## P at the bcc Mo Σ5 (210)[001] symmetric tilt GB, one solute atom per 0.89 nm²
RPBE results
remark: only its sign in r2SCAN was checked against measurements
change in ideal work of separation per segregant atom, Rice-Wang thermodynamic model, segregant remaining at its as-fractured site (negative if embrittling): -0.54 eV